r2SCAN+D3(BJ) gives an arsenic-for-selenium substitution (As(Se)) in Mo3VS6Se2 (space group Imm2) (1-in-4 replacement) a mean density of states in a window of roughly ±0.4 eV centred on E_F of 0.450 states/eV per atom.

r²SCAN gives CoNi2Sn4 (space group R-3m) a mean density of states in a window of roughly ±0.4 eV centred on E_F of 0.528 states/eV per atom.

PBEsol predicts that Sc4Co3RuC8 (space group I-42m) has a mean density of states in a window of roughly ±0.4 eV centred on E_F of 0.348 states/eV per atom, a highest Γ-point phonon frequency of the simulation cell of 1195 cm⁻¹ and a ScRuC2–ScCoC2 mixing energy (P4/nmm endmembers as reference) of 4.883 meV/atom.

HSE06 predicts that a neutral Au vacancy (site 2 of 3) in PtAu3 (space group C2/m) (32-atom cell) has a mean density of states in a window of roughly ±0.4 eV centred on E_F of 0.199 states/eV per atom.

r²SCAN predicts that Hf3TaNi2 (space group Fmm2) has a mean density of states in a window of roughly ±0.4 eV centred on E_F of 0.938 states/eV per atom.

optB88-vdW predicts that TaZn (space group P4/nmm) has a mean density of states in a window of roughly ±0.4 eV centred on E_F of 0.812 states/eV per atom.

HSE06 gives neutral bismuth on the gold site (Bi(Au)) in AuSnBi (space group F-43m) (24-atom host supercell) a mean density of states in a window of roughly ±0.4 eV centred on E_F of 0.308 states/eV per atom.

MGGAC gives BeCu3Se2Te2 (space group C2) a mean density of states in a window of roughly ±0.4 eV centred on E_F of 0.595 states/eV per atom.

WC predicts that AuCu4MgZn3 (space group Fmm2) has a mean density of states in a window of roughly ±0.4 eV centred on E_F of 0.275 states/eV per atom.

AM05 predicts that YAu2GaAl (space group P4/nmm) has a mean density of states in a window of roughly ±0.4 eV centred on E_F of 0.449 states/eV per atom.

PBEsol gives a nitrogen-for-carbon substitution (N(C)) in LuB2C (space group Pbam) (1-in-8 replacement) a mean density of states in a window of roughly ±0.4 eV centred on E_F of 0.189 states/eV per atom.

PBEsol predicts that a neutral barium interstitial (Ba(i)) in ordered BaMg0.5Zn1.5Ga2 (space group P-4m2) (30-atom host supercell) has a mean density of states in a window of roughly ±0.4 eV centred on E_F of 0.436 states/eV per atom.